{"formula": "am-Ga2O3", "case": "O atom (bonded to 3 Ga; 2.44 Å from the defect) at an O vacancy (charge +2; the missing O was bonded to 3 Ga; nearest metals Ga at 1.4 Å, Ga at 2.0 Å, Ga at 2.3 Å, Ga at 2.7 Å and Ga at 3.3 Å)", "xc": "r²SCAN", "remark": "such values missed their lab check; a learned potential made the glass", "quadrupole coupling C_Q of ¹⁷O [MHz]": 6.24, "field-gradient asymmetry η": 0.17}
{"formula": "In-Ga-O in the amorphous phase (In:Ga at. ratio 1:5)", "case": "O atom (bonded to 1 In and 2 Ga; 3.83 Å from the defect) at an O vacancy (charge 0; the missing O was bonded to 3 Ga; nearest metals Ga at 1.9 Å, Ga at 2.2 Å, Ga at 2.4 Å, Ga at 2.6 Å and Ga at 3.9 Å)", "xc": "r²SCAN", "remark": "such values missed their lab check; a learned potential made the glass", "quadrupole coupling C_Q of ¹⁷O [MHz]": 4.84, "field-gradient asymmetry η": 0.54}
{"formula": "clean NiAl(110)", "case": "ordered monolayer of the sulfonic acid C12H26O3S (R-SO3H → RSO3* + ½ H2, R = dodecyl)", "xc": "r2SCAN+rVV10 on rev-vdW-DF2 geometries", "remark": "not checked against measurements; a small difference, which magnifies errors", "reaction energy per added molecule (on going from 3.46 to 4.33 per nm², negative if favourable) [eV]": -2.9}
{"formula": "(01-12) surface of α-AlF3 at its hexacoordinate site", "case": "ligand transfer F* + HCOOH → HCOO* + HF, which hands HCOO to a top Al atom (originally bonded to 6 F), 1.92 nm² slab cell", "xc": "r2SCAN+rVV10", "remark": "not checked against measurements", "adsorption energy before reaction (negative if bound) [eV]": -2.17, "reaction energy (from the separated reactants to the separated products) [eV]": -1.12}
{"formula": "the reaction RuCp2* → Ru(cyclo[CCHCHCHCH])(Cp)* + H* on Ru(10-15) precovered with 8.9 O per nm²", "case": "1.69 nm² cell", "xc": "r2SCAN+rVV10//rev-vdW-DF2", "remark": "the same calculation in rev-vdW-DF2 missed its lab check on clean surfaces' barriers; the layer has a lower arrangement that the search missed; the layer rearranges into a higher form than its reference, and a lower one may exist; the search may have missed a lower arrangement of the layer; it binds differently on the clean surface", "energy of the transition state less that on the clean surface, both relative to the gas [eV]": 1.68}
{"formula": "the reaction CH3CH(CH2)CH3* → CH3C(CH2)CH3* + H* on Al-terminated D023-ZrAl3(110)", "xc": "r2SCAN+rVV10//rev-vdW-DF2", "remark": "not checked against measurements", "reaction energy (each species adsorbed separately) [eV]": 0.18}
{"formula": "hydroxylated m-ZrO2(001) slab with 7.5 bridge-bonded OH per nm² of surface", "case": "surface Zr atom (bonded to 6 O, and to N of the adsorbate; 1.0 Å below the adsorbate-free surface's top heavy atom) beside the adsorbed product of the step O-H* + Ta(NtBu)(NEt2)3 → O-Ta(NtBu)(NEt2)2* + HNEt2, adsorption density 0.93 nm⁻²", "xc": "PBEsol ΔSCF on r2SCAN+rVV10 geometries", "remark": "its lab check passed, but had no case like this; the product may have lower forms; less sure for a transition metal in a compound", "core-level Zr 3d5/2 binding-energy shift (relative to the substrate's own line) [eV]": -0.14}
{"formula": "In-Ga-O in the amorphous phase (In:Ga at. ratio 1:2)", "case": "Ga atom (bonded to 4 O; to 5 O without the defect; 2.55 Å from the defect) at an O vacancy (charge 0; the missing O was bonded to 2 In and 2 Ga; nearest metals Ga at 1.5 Å, In at 1.8 Å, In at 2.2 Å, Ga at 2.5 Å and Ga at 3.7 Å)", "xc": "HSE06 on r2SCAN geometries", "remark": "such values missed their lab check; a learned potential made the glass", "quadrupole coupling C_Q of ⁷¹Ga [MHz]": 24.3}
{"formula": "sublimation 1/3 Ag3(C5HF6N2)3(s) → AgC5F6HN2(g) (C5HF6N2 has SMILES FC(F)(F)c1cc(C(F)(F)F)[n-]n1)", "case": "type: molecular crystal, space group: P-1, Z (primitive): 2, model: ordered (actual crystal disordered)", "xc": "PBE0-D4//rev-vdW-DF2", "remark": "the same calculation in rev-vdW-DF2 missed its lab check on differences between like compounds", "static sublimation energy (no vibrations) [kJ/mol]": 245.3, "sublimation enthalpy at 298 K [kJ/mol]": 237.6}
{"formula": "orthorhombic IrSi", "sg": "Pnma", "case": "Re_i diffusion, short axis b, intermediate axis a, long axis c", "xc": "r²SCAN", "remark": "not checked against measurements", "migration barrier (along [010]) [eV]": 2.20, "migration barrier (in all three dimensions) [eV]": 2.51, "solution energy at the highest saddle (against bulk Re) [eV]": 5.19}
{"formula": "α-GaN", "case": "calcium–tin defect pair (Ca_Ga–Sn_Ga), charge +1, spin 1/2, about C1 symmetry, nucleus: Ga with 4 N at 1.92 to 1.95 Å, 1.95 Å from the atom with the most spin", "xc": "r2SCAN on HSE06 geometries", "remark": "the isotropic part lacks core polarization; in a test radical the isotropic part was over 25% off the all-electron value", "isotropic ⁶⁹Ga hyperfine coupling a [MHz]": -90.4, "axial ⁶⁹Ga hyperfine coupling b (A∥ = a + 2b) [MHz]": 2.05}
{"formula": "cleavage of SiH2Cl2* into SiH2Cl* and Cl* on the (100) face of Co/Si-terminated CoSi predosed with 0.6 iPr-dad per square nanometre", "case": "1.56 nm² cell, iPr-dad: 1,4-diisopropyl-1,4-diazabutadiene", "xc": "rev-vdW-DF2", "remark": "this method missed its lab check on clean surfaces' barriers; an adsorbed state may be short-lived; the barrier may be far too high, as the path may not begin at the reactant's lowest pose", "activation barrier from the adsorbed reactant [eV]": 0.48}
{"formula": "ALD surface step NH3* + F* → NH2* + HF* on Ir(211) with 12.8 nm⁻² of preadsorbed F", "case": "slab cell with a surface area of 1.09 nm²", "xc": "harmonic transition-state theory on optB88-vdW//rev-vdW-DF2", "remark": "the same calculation in rev-vdW-DF2 missed its lab check on clean surfaces' barriers; the layer rearranges into a higher form than its reference, and a lower one may exist", "log10 of the forward rate constant in s⁻¹ (200 °C, per site at unit coverages)": 1.1, "log10 of the forward rate constant in s⁻¹ (300 °C, per site at unit coverages)": 3.3, "log10 of the forward rate constant in s⁻¹ (400 °C, per site at unit coverages)": 4.9}
{"formula": "amorphous In-Ga-Zn oxide (In:Ga:Zn = 2:3:1)", "case": "H atom (of a hydroxyl; nearest O at 0.980 and 1.90 Å; its O has In at 2.20 Å (which has 6 O), In at 2.24 Å (5 O), In at 2.26 Å (5 O)) at interstitial H (charge +1; as a hydroxyl; nearest metals Zn at 2.5 Å, Ga at 2.6 Å, In at 2.6 Å, In at 2.7 Å and In at 2.7 Å)", "xc": "LAK on r2SCAN geometries", "remark": "such values missed their lab check, which had only other elements; a learned potential made the glass", "quadrupole coupling C_Q of ²H [MHz]": 0.249, "field-gradient asymmetry η": 0.07}
{"formula": "wz-GaN:Li,Nb with 4.17% Li and 4.17% Nb as percentages of all cation sites", "case": "zero stress, single Ga44Li2Nb2N48 SQS, homogeneous polarization switching via the nonpolar h-BN-like phase", "xc": "LDA", "remark": "not checked against measurements", "switching barrier [meV per formula unit]": 375.5, "energy of the reversed state relative to the start, with the dopants left in place [meV per formula unit]": 2.5, "spontaneous polarization (half the charge switched along c) [μC/cm²]": 134.5}
{"formula": "bare Mo(110)", "case": "band of the antisymmetric C-H stretch of CH3 bonded to Mo and Si (2 modes per cell) at the reacting site before the step Cl* + SiMe3* → SiMe3Cl (earlier: SiMe3Cl dissociates at its bond to Cl), 1.1 nm² cell", "xc": "r2SCAN+rVV10", "remark": "not checked against measurements", "infrared intensity (per cell, field normal to the surface) [km/mol]": 0.0}
{"formula": "amorphous In-Ga-Zn-O (In:Ga:Zn = 1:3:2)", "case": "Ga atom (bonded to 4 O; 3.90 Å from the defect) at interstitial H (charge +1; as a hydroxyl; nearest metals Ga at 2.5 Å, Ga at 2.5 Å, Ga at 3.3 Å, Zn at 3.4 Å and Ga at 3.5 Å)", "xc": "LAK on r2SCAN geometries", "remark": "such values missed their lab check; a learned potential made the glass; the sign means little, as η is near 1", "quadrupole coupling C_Q of ⁷¹Ga [MHz]": 20.2}
{"formula": "carbon interstitial in the subsurface region of ZrSi2(021) (Si-terminated)", "case": "c < a < b axes, C loading 1.6 atoms/nm², preferred subsurface site, depth 0–2.58 Å", "xc": "rev-vdW-DF2", "remark": "a host atom moved far off its site", "vibrational frequency of C in the fixed host (lowest of three modes) [cm⁻¹]": 289, "vibrational frequency of C in the fixed host (middle of three modes) [cm⁻¹]": 383, "vibrational frequency of C in the fixed host (highest of three modes) [cm⁻¹]": 727}
{"formula": "tetragonal Pt2Si", "sg": "I4/mmm", "case": "free-standing (101) nanofilm (thickness 1.32 nm), atomic layers: 12, termination: Pt on Si (both surfaces), as-cut outer layer spacing: 0.82 Å", "xc": "PBEsol + non-self-consistent spin-orbit coupling on rescaled r2SCAN geometries", "density of states at the Fermi level [states/(eV atom)]": 0.306}
{"formula": "an isolated pair of neutral La and Pb atoms", "case": "lowest electronic state found, spin-unrestricted", "xc": "scalar-relativistic r2SCAN", "net number of unpaired spins (0.4 Å apart)": 1, "net number of unpaired spins (0.45 Å apart)": 1, "net number of unpaired spins (0.5 Å apart)": 1, "net number of unpaired spins (0.6 Å apart)": 1, "net number of unpaired spins (0.8 Å apart)": 1, "net number of unpaired spins (0.9 Å apart)": 5}
{"formula": "(001) facet of monoclinic-phase HfO2, fluorinated to 7.6 bridging F per nm²", "case": "surface Hf atom (bonded to 4 O and 2 F, and to Cl of the adsorbate; 0.9 Å below the adsorbate-free surface's top heavy atom) beside reacted SiCl4 (split into Cl3Si (on Hf and O) and Cl (on Hf)), adsorption density 0.95 nm⁻²", "xc": "PBEsol ΔSCF on r2SCAN+rVV10 geometries", "remark": "its lab check passed, but had no case like this; one of several forms of this termination; the surface is metastable, as it has a lower form; its calibration, in a metal, may not carry over; other products may be lower; less sure for a transition metal in a compound", "core-level Hf 4f7/2 binding energy (from the vacuum level of the adsorbate-free surface, calibrated to one measured line) [eV]": 22.71}
{"formula": "InP", "sg": "F-43m", "case": "recoiling P atom, bonded to 4 In, 144-atom cell at 0 K, kicked along [-0.08 -1 -0.75], 33° from pointing at a bonded neighbour, on a line that passes 0.7 Å from the P atom 4.1 Å ahead, one trajectory after a recoil of 15.7 eV", "xc": "r2SCAN molecular dynamics", "time of the highest potential energy [fs]": 235.4, "distance of the struck atom from its site (at the highest potential energy) [Å]": 5.04, "closest In-In approach in the cell [Å]": 2.51, "closest In-P approach in the cell [Å]": 1.82, "closest P-P approach in the cell [Å]": 1.85}
{"formula": "bare Si0.5Ge0.5(100), with buckled dimers (p(2×2))", "case": "Cl atom (bonded to Si of the surface) of reacted Si2Cl6 (split into Cl5Si2 (on Ge) and Cl (on Si)), coverage 0.82 per nm²", "xc": "HSE06 ΔSCF on r2SCAN+rVV10 geometries", "remark": "not checked against measurements; one random arrangement of the alloy; other products may be lower", "core-level Cl 2p3/2 binding-energy shift (relative to Cl bonded to Si in gaseous Si2Cl6) [eV]": -2.61}
{"formula": "the reaction 2 Pt(s) + SiH4(g) → Pt2Si(s) + 2 H2(g)", "xc": "optB88-vdW//rev-vdW-DF2", "remark": "not checked against measurements", "electronic reaction energy [eV]": -2.11, "reaction free energy with each gas at 1 bar (200 °C) [eV]": -2.61, "reaction free energy with each gas at 1 bar (300 °C) [eV]": -2.70, "reaction free energy with each gas at 1 bar (400 °C) [eV]": -2.80}
{"formula": "amorphous In-Ga-Zn-O (In:Ga:Zn = 1:1:4)", "case": "Zn atom (bonded to 4 O; 4.00 Å from the defect) at an O vacancy (charge 0; the missing O was bonded to 1 Ga and 2 Zn; nearest metals Ga at 1.5 Å, Zn at 1.7 Å, Zn at 2.2 Å, Zn at 3.1 Å and Zn at 3.2 Å)", "xc": "r²SCAN", "remark": "such values missed their lab check; a learned potential made the glass; the sign means little, as η is near 1", "quadrupole coupling C_Q of ⁶⁷Zn [MHz]": 14.8, "field-gradient asymmetry η": 0.94}
{"formula": "bixbyite In2O3", "sg": "Ia-3", "case": "vanadium (V, which isn't a vacancy) on In's site, charge 0, spin 1, on the In site with 6 O at a mean 2.19 Å, about C2 symmetry, nucleus: In with 6 O at 2.12 to 2.25 Å, 3.82 Å from the atom with the most spin, mean of 2 alike", "xc": "PBEsol on HSE06 geometries", "quadrupole coupling eQVzz/h of ¹¹⁵In [MHz]": -109, "net spin on the atom (in its Voronoi cell) [electrons]": 0.001}
{"formula": "Si3H8* dissociation to SiH3SiH2SiH2* + H* on the Ru/Si termination of CsCl-type RuSi(110), Si-precovered at 14.4 nm⁻²", "case": "slab cell with a surface area of 0.97 nm²", "xc": "optB88-vdW//rev-vdW-DF2", "remark": "the same calculation in rev-vdW-DF2 missed its lab check on clean surfaces' barriers", "activation barrier from the adsorbed reactant [eV]": 0.77, "energy of the transition state relative to the gas-phase reactant [eV]": 0.12}
{"formula": "silicon substituted for carbon near the interface of SiO2 with the (11-20) face of 4H-SiC", "case": "site coordinated to 4 Si in the 4H-SiC layer, at a distance of 6.8 Å from interface 1", "xc": "HSE06", "remark": "one site in one model", "net spin moment (charge state +2) [μB]": 2, "length of the Si atom's shortest bond, to Si (charge state +2) [Å]": 2.175, "intrinsic atomic orbital (IAO) charge of the Si atom (charge state +2) [e]": 0.01, "largest Hirshfeld spin of one atom, on Si (charge state +2) [μB]": 0.45}
{"formula": "tetragonal GeO2", "case": "substitutional technetium impurity at the germanium site, lowest-energy configuration for each charge state", "xc": "DD-r2SCAN", "remark": "the supercell may bias an open shell's anisotropy; not checked against measurements", "slope of the formation energy with tensile biaxial strain in the (001) plane (charge 0) [meV/%]": -90, "slope of the formation energy with tensile strain under uniaxial stress along [100] (charge 0) [meV/%]": -24}
{"formula": "Pca21-phase Hf0.5Zr0.5O2 doped with 3.12% La and 3.12% Gd (cation-site basis) and containing 1.56% compensating O vacancies (O-site basis)", "case": "stress-free boundary conditions, one quasirandom Hf15Zr15LaGdO63 simulation cell, whole-cell polarization switching that swaps polar and spacer layers", "xc": "r2SCAN+rVV10", "remark": "not checked against measurements", "switching barrier [meV per formula unit]": 53.0, "energy of the reversed state relative to the start, with the dopants left in place [meV per formula unit]": 17.2, "spontaneous polarization (half the charge switched along c) [μC/cm²]": 48.0}
{"formula": "the transition state of the gas-phase oxidative addition Ir(hfac)(CO)2 + SiH4 → IrH(SiH3)(hfac)(CO)2", "case": "singlet path; hfac: hexafluoroacetylacetonate", "xc": "ωB97X-D3(BJ)", "Si-H distance (breaking bond) [Å]": 1.58, "Si-H Mayer bond order (breaking bond)": 0.72, "Ir-Si distance (forming bond) [Å]": 2.64, "Ir-Si Mayer bond order (forming bond)": 0.40, "Ir-H distance (forming bond) [Å]": 1.90, "Ir-H Mayer bond order (forming bond)": 0.22}
{"formula": "Si dangling bond (backed by three O) with added H near the interface of SiO2 on Si(001) under 1.5% biaxial tension", "case": "at a depth of 3.6 Å in amorphous SiO2 from interface 2", "xc": "HSE06", "remark": "one site in one model; a lower structure may be missing; this method missed its lab check", "binding energy (positive if bound) relative to a free H atom (charge 0 before and after) [eV]": 4.22, "binding energy (positive if bound) relative to a free H atom (Fermi level at the VBM of Si) [eV]": 4.22, "binding energy (positive if bound) relative to a free H atom (Fermi level at mid-gap of Si) [eV]": 4.22, "binding energy (positive if bound) relative to a free H atom (Fermi level at the CBM of Si) [eV]": 4.22}